Relaxed structures from a DFT study of an ordered monolayer of the thiol C11H24OS (R-SH → RS* + H*, R = 11-hydroxyundecyl, H* on a surface anion) on bare monoclinic ZrO2(-111)

They can include metastable forms, forms that only their symmetry keeps from distorting, and reference structures, such as a clean host or a free molecule. Many lattices were held, and may come from another functional. Learned potentials proposed many of the starting structures, and made any amorphous part.

A slab (22 C, 48 H, 26 O, 2 S and 12 Zr atoms), relaxed in rev-vdW-DF2 with the first 12 atoms held:
110
Lattice="6.3199 3.705 0 -5.6504 3.705 0 0 0 42" pbc="T T F"
O -3.968 3.232 1
O 5.032 4.147 1.446
O -1.214 4.237 1.537
Zr -2.443 2.347 1.899
O 2.582 4.364 1.927
O 1.8 2.027 2.142
Zr 3.832 2.599 2.155
Zr 0.589 0.353 2.428
Zr 0.657 3.833 2.431
O 0.226 5.848 2.948
O -0.562 2.257 3.149
O -3.377 3.098 3.498
O 3.758 2.942 4.147
O 1.041 3.901 4.525
O 0.248 0.312 4.745
Zr -0.103 5.772 5.062
Zr -0.272 2.298 5.334
O -1.389 4.169 5.284
Zr -3.366 3.56 5.515
O -2.235 1.724 5.571
Zr 2.794 3.857 5.775
O 1.802 1.862 6.113
O 1.649 5.688 6.301
O 4.578 3.004 6.648
O -0.266 2.664 7.405
O -3.044 3.607 7.723
O 2.45 3.733 7.887
Zr 1.485 1.746 8.282
Zr 4.542 3.283 8.63
Zr 2.063 5.705 8.554
O -5.385 3.835 8.74
O 0.043 5.144 8.704
Zr -1.269 3.577 8.987
O -2.228 1.582 9.199
O -2.365 5.466 9.359
O 0.469 2.665 9.954
H 0.972 3.333 10.496
S 1.912 5.319 11.129
H -0.441 5.897 11.198
H 0.617 7.341 11.189
C 0.48 6.336 11.628
H -2.712 2.713 11.787
H 1.719 1.109 11.877
H 3.044 2.272 11.921
S -1.763 3.734 11.901
C -2.976 5.043 12.374
H -0.764 1.145 13.068
H 4.12 3.835 13.079
C 0.35 6.451 13.139
C 5.129 3.935 13.522
H -0.046 5.507 13.556
H 1.356 6.581 13.579
H 0.63 2.596 13.823
H 2.061 3.617 13.821
C 2.509 1.494 13.89
C 1.635 2.702 14.272
H -3.571 4.274 14.316
H -2.145 5.309 14.355
H -1.629 2.552 14.933
C 5.016 4.127 15.028
H 3.207 5.305 14.956
C -2.1 1.666 15.401
H -0.287 0.491 15.462
H 4.557 3.233 15.489
C 1.502 2.891 15.79
H -0.314 4.079 15.769
H 1.17 5.034 15.765
H 1.034 1.992 16.235
H 2.513 2.951 16.24
C 0.702 4.133 16.205
H -4.002 3.085 16.846
H -2.501 4.013 16.82
C -2.212 1.874 16.906
H -1.195 1.922 17.343
C -2.986 3.133 17.284
H 3.629 4.694 17.368
C 0.595 4.31 17.724
H -1.202 5.524 17.739
H 0.294 6.457 17.713
H 0.118 3.416 18.166
H 1.613 4.348 18.158
C -0.178 5.56 18.158
H 2.282 1.778 18.695
H 0.78 0.857 18.757
C -3.089 3.343 18.792
H -2.07 3.379 19.223
C -3.848 4.61 19.179
H -3.579 2.464 19.251
H 5.072 4.171 19.608
H 3.588 3.231 19.749
C -0.257 5.737 19.677
C 4.633 3.287 20.109
H -0.727 4.847 20.136
H 0.767 5.776 20.096
H -0.077 2.345 20.598
H 1.434 3.274 20.57
C 1.723 1.136 20.688
C 0.94 2.401 21.038
H -2.912 4.923 21.116
H -2.351 1.834 21.238
H -4.399 3.97 21.177
C 4.657 3.514 21.623
H 5.705 3.598 21.958
C 3.933 4.787 22.05
H 4.237 2.645 22.156
H 2.875 4.581 22.291
O 0.873 2.659 22.44
H 0.04 2.269 22.794
O -1.707 1.609 23.218
H -2.27 2.288 23.633

A slab (22 C, 48 H, 26 O, 2 S and 12 Zr atoms), relaxed in rev-vdW-DF2 with the first 12 atoms held:
110
Lattice="6.3199 3.705 0 -5.6504 3.705 0 0 0 42" pbc="T T F"
O -3.968 3.232 1
O 5.032 4.147 1.446
O -1.214 4.237 1.537
Zr -2.443 2.347 1.899
O 2.582 4.364 1.927
O 1.8 2.027 2.142
Zr 3.832 2.599 2.155
Zr 0.589 0.353 2.428
Zr 0.657 3.833 2.431
O 0.226 5.848 2.948
O -0.562 2.257 3.149
O -3.377 3.098 3.498
O 3.76 2.944 4.146
O 1.043 3.901 4.525
O 0.249 0.311 4.745
Zr -0.101 5.772 5.062
Zr -0.271 2.297 5.336
O -1.387 4.169 5.287
Zr -3.365 3.56 5.515
O -2.234 1.724 5.57
Zr 2.795 3.856 5.775
O 1.804 1.862 6.113
O 1.65 5.688 6.302
O 4.577 3 6.647
O -0.263 2.663 7.404
O -3.04 3.608 7.723
O 2.452 3.732 7.887
Zr 1.485 1.745 8.282
Zr 4.545 3.283 8.629
Zr 2.067 5.704 8.551
O -5.383 3.833 8.74
O 0.045 5.142 8.699
Zr -1.267 3.579 8.989
O -2.224 1.581 9.194
O -2.363 5.467 9.358
O 0.473 2.667 9.951
H 0.979 3.335 10.493
S 1.92 5.312 11.125
H -0.437 5.87 11.214
H 0.607 7.323 11.173
C 0.484 6.322 11.626
H -2.714 2.706 11.776
H 1.715 1.095 11.883
H 3.036 2.263 11.896
S -1.763 3.728 11.891
C -2.974 5.038 12.365
H -0.771 1.142 13.045
H 4.127 3.814 13.096
C 0.372 6.455 13.137
C 5.143 3.933 13.519
H -0.006 5.512 13.571
H 1.383 6.603 13.561
H 0.635 2.575 13.837
H 2.05 3.619 13.793
C 2.532 1.503 13.88
C 1.647 2.702 14.265
H -3.53 4.282 14.322
H -2.116 5.336 14.329
H -1.621 2.562 14.913
C 5.055 4.144 15.024
H 3.229 5.296 14.971
H -0.241 0.527 15.438
C -2.072 1.676 15.397
H 4.617 3.248 15.504
H 1.184 5.045 15.747
C 1.544 2.906 15.783
H -0.288 4.072 15.782
H 1.098 2.006 16.247
H 2.563 2.985 16.21
C 0.735 4.142 16.2
H -2.475 4.031 16.807
C -2.16 1.896 16.902
H -3.964 3.086 16.861
H -1.136 1.96 17.321
C -2.942 3.148 17.284
H 3.699 4.714 17.379
C 0.651 4.328 17.72
H 0.321 6.471 17.704
H -1.162 5.518 17.754
H 1.676 4.383 18.136
H 0.195 3.43 18.175
C -0.132 5.569 18.159
H 2.315 1.796 18.69
H 0.826 0.855 18.773
C -3.025 3.366 18.792
H -2.001 3.418 19.208
C -3.797 4.624 19.183
H -3.496 2.482 19.262
H 5.103 4.179 19.61
C -0.192 5.75 19.678
H 3.636 3.216 19.774
C 4.685 3.29 20.119
H -0.641 4.855 20.146
H 0.838 5.806 20.081
H -0.029 2.337 20.618
H 1.469 3.287 20.573
C 1.788 1.153 20.692
C 0.992 2.408 21.048
H -2.843 4.955 21.109
H -4.315 3.981 21.189
H -2.327 1.822 21.257
C 4.728 3.518 21.631
H 5.78 3.622 21.949
C 3.985 4.775 22.07
H 4.333 2.64 22.171
H 2.936 4.549 22.328
O 0.934 2.666 22.45
H 0.101 2.278 22.808
O -1.645 1.613 23.226
H -2.215 2.281 23.649

A slab (22 C, 48 H, 26 O, 2 S and 12 Zr atoms), relaxed in rev-vdW-DF2 with the first 12 atoms held:
110
Lattice="6.3199 3.705 0 -5.6504 3.705 0 0 0 42" pbc="T T F"
O -3.968 3.232 1
O 5.032 4.147 1.446
O -1.214 4.237 1.537
Zr -2.443 2.347 1.899
O 2.582 4.364 1.927
O 1.8 2.027 2.142
Zr 3.832 2.599 2.155
Zr 0.589 0.353 2.428
Zr 0.657 3.833 2.431
O 0.226 5.848 2.948
O -0.562 2.257 3.149
O -3.377 3.098 3.498
O 3.752 2.927 4.143
O 1.036 3.887 4.528
O 0.258 0.32 4.745
Zr -0.1 5.766 5.05
O -1.381 4.166 5.332
Zr -0.271 2.292 5.36
O -2.24 1.722 5.543
Zr -3.364 3.552 5.521
Zr 2.792 3.865 5.761
O 1.82 1.857 6.145
O 1.644 5.694 6.277
O 4.587 3.028 6.612
O -0.306 2.565 7.436
O -3.041 3.528 7.789
O 2.511 3.789 7.879
Zr 1.451 1.73 8.288
Zr 4.552 3.227 8.584
O 0.017 5.149 8.575
Zr 2.002 5.704 8.584
O -5.409 3.821 8.741
Zr -1.269 3.65 9.069
O -2.369 5.492 9.317
O -2.209 1.507 9.443
O 0.515 2.691 9.907
H -2.218 1.684 10.43
H 0.963 3.307 10.552
S 1.809 5.333 11.082
H -0.535 5.943 11.119
H 6.218 3.684 11.16
S -1.622 3.646 11.646
C 0.392 6.373 11.554
H 2.914 2.088 11.744
H -3.915 4.472 11.755
C -2.96 4.808 12.189
H -1.027 1.076 13.053
H 3.95 3.648 13.056
C 0.258 6.42 13.063
H -0.072 5.431 13.428
C 4.955 3.82 13.484
H 1.254 6.604 13.504
H 0.609 2.22 13.666
H 1.966 3.333 13.672
C -3.09 4.948 13.715
C 1.604 2.387 14.118
H -3.437 3.993 14.149
H -2.094 5.132 14.154
H 3.06 5.14 14.931
H -1.774 2.377 14.983
C 4.86 3.955 14.994
H -0.44 0.316 15.419
H 4.414 3.043 15.43
C 4.06 5.181 15.402
C 1.447 2.578 15.639
H -0.357 3.789 15.551
H 1.132 4.726 15.638
C 0.635 3.823 16.039
H 0.975 1.68 16.078
H 2.448 2.642 16.106
H -4.116 2.931 16.773
C -2.411 1.619 16.908
H -2.574 3.769 16.93
C -3.142 2.895 17.3
H 3.373 4.445 17.311
H -1.411 1.601 17.383
H -1.258 5.321 17.471
C 0.449 3.982 17.555
H 0.291 6.147 17.613
H -0.104 3.111 17.951
H 1.439 3.951 18.05
C -0.274 5.269 17.976
H 0.612 0.684 18.622
H 2.173 1.475 18.814
C -3.375 3.027 18.8
C -4.081 4.326 19.175
H 2.351 5.869 19.153
H -2.407 2.961 19.333
H 3.505 3.071 19.377
C -0.486 5.388 19.49
H 5.067 3.848 19.616
H -1.074 4.524 19.85
C 4.464 2.974 19.922
H 0.488 5.314 20.009
H -0.358 2.139 20.486
H 1.221 2.94 20.553
C 1.31 0.779 20.672
C 0.629 2.109 20.986
H -4.972 3.658 21.044
H 2.76 4.623 21.066
H -3.388 4.415 21.229
C 4.183 3.024 21.426
H 3.557 2.16 21.706
C 3.455 4.289 21.861
H -0.532 6.624 22.003
H 4.166 5.108 22.068
O 0.403 2.323 22.379
H 1.173 2.823 22.738
O 2.699 3.977 23.059
H 2.45 4.81 23.5

A slab (11 C, 24 H, 25 O, 1 S and 12 Zr atoms), relaxed in rev-vdW-DF2 with the first 12 atoms held:
73
Lattice="6.3199 3.705 0 -5.6504 3.705 0 0 0 42" pbc="T T F"
O -3.968 3.232 1
O 5.032 4.147 1.446
O -1.214 4.237 1.537
Zr -2.443 2.347 1.899
O 2.582 4.364 1.927
O 1.8 2.027 2.142
Zr 3.832 2.599 2.155
Zr 0.589 0.353 2.428
Zr 0.657 3.833 2.431
O 0.226 5.848 2.948
O -0.562 2.257 3.149
O -3.377 3.098 3.498
O 3.766 2.963 4.145
O 1.051 3.915 4.526
O 0.243 0.314 4.753
Zr -0.098 5.773 5.055
O -1.398 4.167 5.214
Zr -0.279 2.315 5.343
Zr -3.366 3.576 5.512
O -2.223 1.719 5.612
Zr 2.794 3.857 5.786
O 1.788 1.88 6.102
O 1.654 5.697 6.318
O 4.538 2.899 6.657
O -0.226 2.818 7.395
O -2.997 3.665 7.668
O 2.442 3.752 7.903
Zr 1.505 1.785 8.266
O 0.253 0.176 8.501
Zr 2.089 5.767 8.533
Zr 4.572 3.281 8.62
O -2.148 1.556 9.009
Zr -1.308 3.592 9.001
O 0.152 5.19 9.018
O -2.347 5.483 9.367
O 0.406 2.624 9.983
H 0.925 3.211 10.567
S -3.305 2.832 10.89
H 5.75 3.724 10.912
H 1.408 1.258 11.618
H 3.43 3.709 11.927
C -4.352 3.916 11.934
C 0.504 7.188 11.916
H 0.444 6.089 12.03
H -1.083 1.546 12.758
C 3.849 3.601 12.948
H 1.068 3.884 12.886
H -3.947 3.828 12.956
C 5.273 4.164 12.96
H 3.879 2.513 13.158
H 2.906 5.379 13.718
C 1.483 3.761 13.908
H -1.302 3.95 13.926
C 2.915 4.295 13.936
H 5.713 4.04 13.969
H 1.488 2.67 14.101
H 0.518 5.54 14.685
C -0.857 3.884 14.939
H -3.614 4.048 14.937
C 0.56 4.457 14.91
H 3.324 4.193 14.962
H -0.815 2.803 15.178
H -1.81 5.674 15.687
H 1.004 4.388 15.923
C -1.773 4.597 15.938
C -3.192 4.025 15.957
H -3.176 2.962 16.262
H 1.49 2.151 16.573
O 0.206 0.495 16.746
C 1.517 1.084 16.869
H -1.328 4.538 16.95
H -0.417 1.006 17.293
H -3.782 4.736 17.919

A slab (11 C, 24 H, 25 O, 1 S and 12 Zr atoms), relaxed in rev-vdW-DF2 with the first 12 atoms held:
73
Lattice="6.3199 3.705 0 -5.6504 3.705 0 0 0 42" pbc="T T F"
O -3.968 3.232 1
O 5.032 4.147 1.446
O -1.214 4.237 1.537
Zr -2.443 2.347 1.899
O 2.582 4.364 1.927
O 1.8 2.027 2.142
Zr 3.832 2.599 2.155
Zr 0.589 0.353 2.428
Zr 0.657 3.833 2.431
O 0.226 5.848 2.948
O -0.562 2.257 3.149
O -3.377 3.098 3.498
O 3.766 2.971 4.145
O 1.05 3.908 4.522
O 0.246 0.319 4.749
Zr -0.1 5.774 5.059
O -1.4 4.169 5.214
Zr -0.273 2.314 5.328
Zr -3.368 3.574 5.514
O -2.215 1.724 5.625
Zr 2.794 3.863 5.785
O 1.791 1.883 6.112
O 1.654 5.693 6.297
O 4.535 2.91 6.658
O -0.21 2.852 7.385
O -2.993 3.655 7.677
O 2.465 3.768 7.915
Zr 1.529 1.783 8.276
O 0.245 0.196 8.462
Zr 4.569 3.305 8.624
Zr 2.09 5.773 8.56
Zr -1.268 3.591 8.955
O 0.133 5.216 8.976
O -2.14 1.596 9.098
O -2.335 5.471 9.364
O 0.427 2.64 9.969
H 0.951 3.151 10.617
H -0.048 0.431 10.853
S -3.722 2.734 10.983
H 3.929 3.47 11.591
C -5.21 3.565 11.66
H -0.009 5.411 11.66
C 0.127 6.296 12.311
H 0.774 0.609 12.396
H 1.598 2.975 12.519
C 4.42 3.252 12.562
H 4.564 4.243 13.034
H -2.244 5.09 13.006
H 0.552 5.916 13.257
C 3.475 2.411 13.419
H -0.679 2.724 13.469
C 2.074 3.014 13.52
H 2.148 4.09 13.767
H 1.175 1.224 14.342
H 3.907 2.304 14.434
H -3.012 2.582 14.406
C 1.165 2.315 14.53
C -0.274 2.826 14.497
H -0.28 3.907 14.729
H -1.195 1.016 15.247
H 0.969 6.205 15.33
C -2.632 2.62 15.447
C -1.195 2.101 15.477
H 1.576 2.449 15.549
H -2.636 3.689 15.734
H 2.703 4.485 16.037
C 2.749 5.54 16.364
C 1.339 6.103 16.372
H -0.788 2.203 16.501
H -4.987 3.407 16.826
O 0.493 5.206 17.114
H -0.369 5.637 17.258
H 3.139 5.534 17.398

A slab (11 C, 24 H, 25 O, 1 S and 12 Zr atoms), relaxed in rev-vdW-DF2 with the first 12 atoms held:
73
Lattice="6.3199 3.705 0 -5.6504 3.705 0 0 0 42" pbc="T T F"
O -3.968 3.232 1
O 5.032 4.147 1.446
O -1.214 4.237 1.537
Zr -2.443 2.347 1.899
O 2.582 4.364 1.927
O 1.8 2.027 2.142
Zr 3.832 2.599 2.155
Zr 0.589 0.353 2.428
Zr 0.657 3.833 2.431
O 0.226 5.848 2.948
O -0.562 2.257 3.149
O -3.377 3.098 3.498
O 3.77 2.975 4.14
O 1.051 3.918 4.523
O 0.243 0.316 4.752
Zr -0.098 5.775 5.053
O -1.403 4.167 5.19
Zr -0.278 2.32 5.34
Zr -3.365 3.584 5.515
O -2.214 1.724 5.635
Zr 2.793 3.86 5.779
O 1.785 1.89 6.096
O 1.658 5.696 6.315
O 4.516 2.876 6.645
O -0.2 2.9 7.394
O -2.982 3.669 7.67
O 2.453 3.768 7.898
O 0.233 0.197 8.333
Zr 1.522 1.8 8.264
Zr 2.088 5.789 8.516
Zr 4.581 3.304 8.598
O -2.16 1.574 9.037
Zr -1.279 3.582 9
O 0.186 5.235 9.074
O -2.314 5.47 9.317
O 0.418 2.595 9.977
H 0.417 1.932 10.7
S -3.568 3.364 10.863
H 3.227 3.933 10.916
H 1.362 5.316 11.801
C 3.339 4.424 11.899
H -1.511 5.531 11.929
H 4.391 4.761 11.977
C 2.406 5.628 11.98
H 2.033 2.943 12.776
H -0.813 3.272 12.874
C 3.038 3.368 12.965
C -1.578 5.947 12.953
H 2.451 6.051 12.997
H -0.58 6.365 13.19
H -2.9 4.402 13.664
H -0.05 1.02 13.864
C -0.871 3.686 13.902
C -1.904 4.812 13.921
H 2.993 3.833 13.969
H 0.133 4.097 14.121
H -2.173 2.125 14.661
H 1.278 6.183 14.786
C -0.134 1.443 14.886
C -1.18 2.558 14.886
H -1.994 5.217 14.95
H 0.86 1.872 15.115
H 4.855 3.629 15.659
C 1.235 6.587 15.814
C -0.453 0.316 15.871
H -1.266 2.977 15.909
H -4.072 3.26 16.045
O 1.887 4.404 16.549
H -0.11 5.059 16.541
C 0.907 5.443 16.754
H -0.5 0.73 16.897
H 1.646 3.636 17.098
H 0.928 5.79 17.806
